Simulation summary

compound, symmetry, case, functional, remark, result
triclinic AuSbS2, P-1, "neutral vacant sulfur site (site 2 of 2), periodic cell with 32 atoms", B1WC, -, calculated widest gap near the Fermi level 1.891 eV; calculated gap between filled and empty levels 1.891 eV
LiNiSO4F, P-1, "neutral S vacancy, 32-atom cell", PBEsol+DMFT, -, largest lasting moment of a d shell in the paramagnet 1.911 μB; largest instantaneous moment of a d shell 1.934 μB
orthorhombic Fe6CoNi5Pt2, Amm2, -, SevenNet-0 (machine-learned potential), -, highest zone-centre vibration of the computed cell 245.8 cm⁻¹
orthorhombic Cs2PbBrI3, Immm, "(001) face, 9.5-Å-thick slab", DFT (PBEsol), -, surface energy 0.08 J/m2
Ba4LaO5, I4, "(100) surface, 12.8 Å film", HSE06 hybrid DFT, -, calculated band gap 0.00 eV
trigonal CaFeTeO6, P312, "neutral interstitial hydrogen, periodic cell with 27 atoms", r2SCAN meta-GGA, -, net spin moment of the cell 13 μB; largest spin moment on one atom 3.554 μB
VAu8, I4/mmm, "(001) surface, 6.0 Å film", HSE06 hybrid DFT, not the ground state, density of states within about 0.2 eV of the Fermi level 0.334 states/eV per atom; spin polarisation near the Fermi level 5.31 %; largest spin moment on one atom 2.672 μB
TaZnAl2, P4/mmm, "Sn substituting for Ta, 1 in 8", OFR2, doubtful: it includes the strain energy of another functional's geometry, substitution energy 2.39 eV
VGa3, I4/mmm, "(100) surface, 5.5 Å film", DFT (PBEsol), doubtful, net moment 0.14 μB/atom
AgAuCl4, -, "mercury-for-silver substitution in a sheet, 1 out of 6", WC, -, work function 5.96 eV
hexagonal TaCrAlC, P-6m2, "neutral vacant aluminum site (next to 6 Al and 6 Ta), periodic cell with 32 atoms", HSE06 hybrid DFT, doubtful, net spin moment of the cell 14.11 μB
RbBeI3, C2/m, -, HISS, -, calculated widest gap near the Fermi level 5.322 eV; calculated gap between filled and empty levels 5.322 eV
rhombohedral CsRb2YI6, R3, "tellurium-for-iodine substitution (site 1 of 2), 1 out of 18", r2SCAN+D3(BJ)-ATM, -, net spin moment of the cell 1 μB; largest spin moment on one atom 0.585 μB
tetragonal ZrRh2Cu, P4/mmm, "zinc-for-copper substitution, 1 out of 8", r2SCAN meta-GGA, -, lattice constant a 4.037 Å; lattice constant c 3.634 Å; mean distance from the doped site to its 12 nearest neighbours 2.776 Å; change in volume per atom 0.337 %
ε-TiO, -, "palladium-for-titanium substitution (6-fold site), 1 out of 18", HSE06 hybrid DFT, -, substitution energy 5.80 eV
Hf2ZrS4Se2, C2, -, rVV10, doubtful, mean electron mass 0.59 m_e